Formula & System & Method & Remark & Quadrupole coupling C_Q of ²H [MHz] & Field-gradient asymmetry η \\
\hline
amorphous phase of In-Ga-Zn-O with 10:1:1 cation stoichiometry & H atom (of a hydroxyl; nearest O at 0.970 and 2.13 Å; its O has In at 2.16 Å (which has 6 O), In at 2.22 Å (5 O), In at 2.46 Å (6 O)) at interstitial H (charge +1; as a hydroxyl; nearest metals In at 2.5 Å, In at 2.6 Å, In at 2.6 Å, In at 2.8 Å and In at 3.1 Å) & DFT-r2SCAN & such values missed their lab check, which had only other elements; a learned potential made the glass; includes a lasting rearrangement of the glass & 0.284 & 0.04 \\
amorphous phase of In-Ga-Zn-O with 3:2:1 cation stoichiometry & H atom (neighbours Zn at 1.70 Å (which has 4 O), Zn at 1.82 Å (5 O); nearest O at 2.56 and 2.63 Å) at interstitial H (charge -1; as H on metal; nearest metals Zn at 1.7 Å, Zn at 1.8 Å, Ga at 3.1 Å, Zn at 3.1 Å and Ga at 3.2 Å) & LAK on r²SCAN geometries & such values missed their lab check, which had only other elements; a learned potential made the glass; usually not the lowest form at this charge & 0.060 & 0.13 \\
amorphous oxide of Ga and Zn in the atomic ratio 5:1 & H atom (neighbours Ga at 1.74 Å (which has 4 O), Ga at 1.74 Å (4 O); nearest O at 2.39 and 2.39 Å) at an O vacancy holding two H (charge 0; as two H on metals; the missing O was bonded to 3 Ga; nearest metals Ga at 1.7 Å, Ga at 1.9 Å, Ga at 2.1 Å, Zn at 2.9 Å and Ga at 3.0 Å) & LAK on r²SCAN geometries & such values missed their lab check, which had only other elements; a learned potential made the glass & 0.076 & 0.06 \\
amorphous phase of In-Ga-Zn-O with 1:2:1 cation stoichiometry & H atom (of a hydroxyl; nearest O at 0.994 and 1.81 Å; its O has Ga at 2.03 Å (which has 5 O), Zn at 2.04 Å (4 O), In at 2.16 Å (6 O)) at interstitial H (charge +1; as a hydroxyl; nearest metals Zn at 2.4 Å, Ga at 2.5 Å, In at 2.7 Å, Zn at 2.8 Å and Zn at 2.9 Å) & DFT-r2SCAN & such values missed their lab check, which had only other elements; a learned potential made the glass & 0.210 & 0.01 \\
amorphous In-Ga-Zn oxide (In:Ga:Zn = 5:1:6) & H atom (neighbours In at 1.77 Å (which has 4 O), In at 2.05 Å (5 O), Zn at 2.22 Å (4 O); nearest O at 2.45 and 2.79 Å) at an O vacancy holding one H (charge +1; as H on metal; the missing O was bonded to 2 In and 2 Zn; nearest metals In at 1.8 Å, In at 2.1 Å, Zn at 2.4 Å, Zn at 2.7 Å and Zn at 2.9 Å) & LAK on r²SCAN geometries & such values missed their lab check, which had only other elements; a learned potential made the glass; includes a lasting rearrangement of the glass & 0.059 & 0.40 \\
amorphous In-Ga-Zn oxide (In:Ga:Zn = 2:3:1) & H atom (of a hydroxyl; nearest O at 0.984 and 1.94 Å; its O has In at 2.23 Å (which has 6 O), In at 2.26 Å (5 O), In at 2.40 Å (6 O)) at interstitial H (charge +1; as a hydroxyl; nearest metals Ga at 2.5 Å, In at 2.6 Å, In at 2.6 Å, In at 2.8 Å and Zn at 3.2 Å) & LAK on r²SCAN geometries & such values missed their lab check, which had only other elements; a learned potential made the glass; includes a lasting rearrangement of the glass & 0.240 & 0.06 \\
amorphous phase of In-Ga-Zn-O with 2:1:2 cation stoichiometry & H atom (of a hydroxyl; nearest O at 0.991 and 1.71 Å; its O has Zn at 2.02 Å (which has 5 O), In at 2.33 Å (5 O), In at 2.33 Å (5 O)) at interstitial H (charge -1; as a hydroxyl; nearest metals Zn at 2.5 Å, In at 2.7 Å, In at 2.8 Å, In at 3.0 Å and Zn at 3.1 Å) & LAK on r²SCAN geometries & such values missed their lab check, which had only other elements; a learned potential made the glass; metals trap two of the electrons, and in HSE06 such forms are almost never as stable as charge +1; includes a lasting rearrangement of the glass & 0.217 & 0.03 \\
amorphous phase of In-Ga-Zn-O with 1:1:2 cation stoichiometry & H atom (of a hydroxyl; nearest O at 0.982 and 2.07 Å; its O has Ga at 1.93 Å (which has 4 O), Zn at 2.06 Å (4 O), In at 2.31 Å (6 O)) at interstitial H (charge +1; as a hydroxyl; nearest metals Ga at 2.4 Å, Zn at 2.5 Å, Ga at 2.7 Å, Zn at 2.8 Å and In at 2.9 Å) & LAK on r²SCAN geometries & such values missed their lab check, which had only other elements; a learned potential made the glass & 0.246 & 0.01 \\
amorphous phase of In-Ga-Zn-O with 1:3:2 cation stoichiometry & H atom (of a hydroxyl; nearest O at 0.977 and 1.84 Å; its O has Zn at 1.94 Å (which has 5 O), In at 2.13 Å (4 O)) at interstitial H (charge -1; as a hydroxyl; nearest metals Zn at 2.3 Å, Zn at 2.4 Å, Ga at 2.6 Å, In at 2.6 Å and In at 3.0 Å) & DFT-r2SCAN & such values missed their lab check, which had only other elements; a learned potential made the glass; metals trap two of the electrons, and in HSE06 such forms are almost never as stable as charge +1 & 0.250 & 0.07 \\
amorphous oxide of In and Ga in the atomic ratio 3:1 & H atom (neighbours Ga at 1.56 Å (which has 3 O), In at 2.30 Å (5 O); nearest O at 2.67 and 2.69 Å) at an O vacancy holding one H (charge -1; as H on metal; the missing O was bonded to 2 In and 2 Ga; nearest metals Ga at 1.8 Å, In at 2.3 Å, In at 2.6 Å, Ga at 3.4 Å and Ga at 3.5 Å) & HSE06 on r²SCAN geometries & such values missed their lab check, which had only other elements; a learned potential made the glass; the structure isn't a minimum in HSE06; it may ionize in a larger cell; metals trap two of the electrons, and in HSE06 such forms are almost never as stable as charge +1; includes a lasting rearrangement of the glass & 0.081 & 0.16 \\
amorphous phase of In-Ga-Zn-O with 2:1:3 cation stoichiometry & H atom (neighbours Zn at 1.66 Å (which has 3 O), Zn at 1.78 Å (4 O), Zn at 1.86 Å (4 O); nearest O at 2.61 and 2.64 Å) at interstitial H (charge -1; as H on metal; nearest metals Zn at 1.7 Å, Zn at 1.8 Å, Zn at 1.9 Å, Ga at 3.5 Å and In at 3.5 Å) & HSE06 on r²SCAN geometries & such values missed their lab check, which had only other elements; a learned potential made the glass; usually not the lowest form at this charge; includes a lasting rearrangement of the glass & -0.050 & 0.83 \\
amorphous In-Ga-Zn oxide (In:Ga:Zn = 3:1:1) & H atom (of a hydroxyl; nearest O at 0.981 and 1.93 Å; its O has Ga at 1.96 Å (which has 6 O), In at 2.14 Å (5 O)) at an O vacancy holding two H (charge +2; as one H on metal and a hydroxyl; the missing O was bonded to 2 In and 1 Ga; nearest metals Ga at 1.7 Å, In at 2.3 Å, In at 2.9 Å, In at 3.3 Å and Zn at 3.4 Å) & DFT-r2SCAN & such values missed their lab check, which had only other elements; a learned potential made the glass; includes a lasting rearrangement of the glass & 0.243 & 0.11 \\